Task: estimate the PBEsol on HSE06 geometries result for a vanadium substitutional on gallium in monoclinic Ga2O3 (charge +1, spin 1/2, on the Ga site with 6 O at a mean 2.00 Å, about Cs symmetry, nucleus: Ga with 6 O at 1.93 to 2.08 Å, 3.07 Å from the atom with the most spin, mean of 2 alike).
Answer: CQ(⁶⁹Ga) 14.6 MHz and spin density integrated over the atom's Voronoi cell 0.010 electrons

Task: estimate the DD-PBE0 on HSE06 geometries result for the lithium-manganese pair (Li_i–Mn_Ga) in alpha-GaN (charge 0, spin 5/2, about Cs symmetry, nucleus: Ga with 4 N at 1.90 to 2.02 Å and 1 Li at 2.33 Å, 3.42 Å from the atom with the most spin, mean of 2 alike).
Answer: CQ(⁶⁹Ga) 24.5 MHz and spin density integrated over the atom's Voronoi cell 0.009 electrons